Computed values

O(2×2)/Ru(0001) surface with hcp-site O at 1/4 ML coverage, surface Ru atom (bonded to H and 9 Ru; 1.2 Å below the adsorbate-free surface's top heavy atom) beside intact adsorbed SiH2(NHtBu)2, adsorbate coverage of 0.57 per nm²; r2SCAN on r2SCAN+rVV10 geometries (remark: at best metastable, as a reacted form is lower); Bader charge of Ru (ground state) 0.01 e; Bader charge of Ru (with the core hole, counting its charge) -0.28 e